According to GGA-PBEsol, FrLiS (Cmcm, #63) has a cell volume per atom of 34.9 Å^3/atom.

According to HSE, LiBa2AgP2 (P-6m2, #187) has a cell volume per atom of 25.8 Å^3/atom.

At the vdW-DF2 level, Ca2PbI6 (C2/m, #12) shows a cell volume per atom of 45.5 Å^3/atom.

At the r2SCAN+D3(BJ) level, Y4Sb2S3 (P-3m1, #164) shows a cell volume per atom of 27.2 Å^3/atom.

At the r²SCAN level, CSi3 (P-3m1, #164) shows a cell volume per atom of 14.7 Å^3/atom.

According to r²SCAN, NaTaSe2 (P-6m2, #187) has a cell volume per atom of 20.3 Å^3/atom.

According to OFR2, zinc-blende AlP (F-43m, #216) has a cell volume per atom of 20.4 Å^3/atom.

According to r2SCAN+D3(BJ), ordered MgGeP0.5Sb1.5 (C2, #5) has a cell volume per atom of 28.3 Å^3/atom.

At the PBEsol0 level, Pb2Sn2SeTe3 (R3m) (+0.5% biaxial strain in the (0001) plane) shows a cell volume per atom of 31.0 Å^3/atom.

According to GGA-PBEsol, RuIrGa2 (Fm-3m, #225) has a cell volume per atom of 13.5 Å^3/atom.

At the SevenNet-0 (machine-learned potential) level, In6Al2O (Fm-3m) shows a cell volume per atom of 23.1 Å^3/atom.

According to DFT-LDA, ScNaS2 (R-3m, #166) has a cell volume per atom of 19.0 Å^3/atom.